{"formula": "platinum gallium germanide PtGaGe", "sg": "Pnma", "xc": "r²SCAN", "calculated density [g/cm³]": 11.29, "energy above the convex hull of competing phases [meV atom⁻¹]": 219, "E_coh [eV per atom]": 4.40, "D(EF) [per eV per atom]": 0.40}
{"formula": "lead aluminum telluride PbAl2Te4", "sg": "I-42m", "xc": "HSE06+D3", "volume [Å3/atom]": 35.0}
{"formula": "sodium lutetium oxide NaLuO2", "sg": "C2/c", "xc": "HSE", "calculated minimum direct band gap [eV]": 5.62}
{"formula": "ZnO:Li (N_Li = 10^16 cm⁻³, T_growth = 1300 °C, anion share = 1)", "xc": "Our DFT code (r2SCAN)", "Fermi level EF at T = 300 K [eV]": 0.196, "acceptor transition level relative to the VBM [eV]": 0.234, "log10 of the solubility limit in cm⁻³": 21.21, "supersaturation Δμ [eV]": -2.30}
{"formula": "sodium gallium chloride NaGaCl2", "sg": "Cmcm", "xc": "r2SCAN+rVV10", "volume [Å3/atom]": 22.9}
{"formula": "GdTeI", "sg": "Pmmn", "xc": "r2SCAN+rVV10", "volume [Å3/atom]": 38.9}
{"formula": "Ac2SbTe", "sg": "P4/mmm", "case": "(0 0 1) slab", "xc": "RPBE", "adsorption energy of atomic hydrogen at the GGA-RPBE level [eV]": 0.06, "CO adsorption energy using the revised PBE functional of Hammer, Hansen and Nørskov [eV]": -0.34, "ΔE(*H) − ΔE(*CO) (GGA-RPBE) [eV]": 0.40}
{"formula": "LiPt2Sn", "sg": "Fm-3m", "xc": "GGA-PBE", "total magnetic moment per atom [μB/atom]": 0.00}
{"formula": "BaSrAgSi", "sg": "Pmmn", "xc": "GGA-PBE", "total magnetic moment per atom [μB/atom]": 0.00}
{"formula": "NV⁻ in diamond with side Si+Si+Si at (+0.8, +0.8, 0)% strain, 0.7% ¹³C and 10% ²⁹Si", "xc": "r2SCAN hyperfine tensors in a cluster-correlation expansion", "inhomogeneous dephasing time T2* [µs]": 2.30, "Hahn-echo decay time [ms]": 1.42}
{"formula": "WIr", "sg": "P4/mmm", "case": "(100) surface", "xc": "GGA-PBE", "vacuum work function [eV]": 4.56}
{"formula": "silver telluride AgTe3", "sg": "Im-3m", "xc": "r2SCAN+rVV10", "calculated density [g/cm³]": 7.24, "energy above the convex hull of competing phases [meV atom⁻¹]": 15, "E_coh [eV per atom]": 2.66, "D(EF) [per eV per atom]": 0.63}
{"formula": "Si(O)–O–Si dimer terminated by H2N (left) and OH (right) under +1% strain", "xc": "Quantum ESPRESSO (PBE, equivalent core)", "N 1s BE shift [eV]": 0.45, "Si 2p core-level shift of the left atom [eV]": 2.08}
{"formula": "As4IO6Rb", "sg": "P6/mmm", "xc": "DD-RSH-CAM with spin-orbit coupling", "calculated band gap [eV]": 4.47}
{"formula": "SnSe:Na (N_Na = 10^19.5 cm⁻³, T_growth = 590 °C, anion share = 1)", "xc": "Our DFT code (r2SCAN)", "remark": "in holes, at the solubility limit", "log₁₀ of the upper limit on doping in cm⁻³": 20.53}
{"formula": "Si2(CN2)N2", "sg": "Aea2", "xc": "HSE", "calculated band gap [eV]": 5.78}
{"formula": "magnesium copper silicide MgCuSi", "sg": "P4/nmm", "case": "(0 0 1) slab", "xc": "RPBE", "adsorption energy of atomic hydrogen at the GGA-RPBE level [eV]": -0.19, "CH3 adsorption energy using the revised PBE functional of Hammer, Hansen and Nørskov [eV]": 0.83, "ΔE(*H) − ΔE(*CH3) (GGA-RPBE) [eV]": -1.02}
{"formula": "Pb2CdO2Cl2", "sg": "C2/m", "xc": "HSE", "calculated band gap [eV]": 3.35}
{"formula": "sodium barium lanthanum oxide Na3BaLaO4", "sg": "Pm", "xc": "r²SCAN", "calculated band gap [eV]": 3.28}
{"formula": "CH3|Ge1Si1|H at −1% strain with 8.5×10¹² holes per cm²", "xc": "Our DFT code (LDA, charged gate)", "bandgap Stark shift [meV]": 53}
{"formula": "Gd-Al compound GdAl", "sg": "Cmcm", "xc": "r²SCAN", "formation energy from the elements [eV per atom]": -0.44}
{"formula": "threefold-coordinated oxygen vacancy adjacent to Sn in polar HfO2 at Δμ(O) = −2 eV", "xc": "VASP (HSE06 single points, Freysoldt)", "optical trap depth of the first electron [eV]": 4.88, "binding energy (BE) [eV]": 0.129}
{"formula": "KNaLi4O3", "sg": "I4mm", "case": "element: Li, temperature: 600, vacancies: 2", "xc": "PET-MAD, by classical dynamics", "log10 of the Li tracer diffusion coefficient (or its upper bound) at 600 K with 2% Li vacancies, from MD with a universal interatomic potential [cm²/s]": -6.40, "log₁₀ Li-ion conductivity (or upper bound) at 600 K with 2% Li vacancies from MD with a universal interatomic potential [S/cm]": -1.13, "Li diffusion activation energy Ea (2% of Li sites vacant, MD with a universal MLIP) [eV]": 0.16}
{"formula": "Al3InP4 with a dopant density of 3 × 10¹⁶ cm⁻³ over a thickness of 0.7 µm", "xc": "golden-rule ionisation rates on PBE orbitals with energies matched to HSE06", "electron ionisation threshold energy [eV]": 3.80}